Computed values

- hydroxylated wurtzite ZnO(0001), with 5.6 bridging OH per nm², surface Zn atom (bonded to 4 O; 1.3 Å below the adsorbate-free surface's top heavy atom; one of 4 alike) beside reacted InMe3 (split into C2H6In (on O) and CH3 (on Zn)), coverage 0.92 per nm²: PBEsol ΔSCF on r²SCAN+rVV10 geometries (remark: its lab check passed, but had no case like this; the slab has an unscreened polarization field; the slab's own field lowers the top's lines by roughly 0.2 eV against the substrate's; other products may be lower) core-level Zn 2p3/2 binding-energy shift (relative to the substrate's own line) 0.40 eV
- bare amorphous InGaZnO4, surface Zn atom (bonded to 3 O, and to N of the adsorbate; 1.4 Å below the adsorbate-free surface's top heavy atom) beside intact adsorbed Ta(NMe2)5, coverage 0.86 per nm²: HSE06 ΔSCF on r²SCAN+rVV10 geometries (remark: its lab check passed, but had no case like this; one small patch, and a learned potential made the glass; partly dissociated, with a bond stretched by over 18%; at best metastable, as a reacted form is lower; a bond of the surface opens) core-level Zn 2p3/2 binding-energy shift (relative to the substrate's own line) -0.32 eV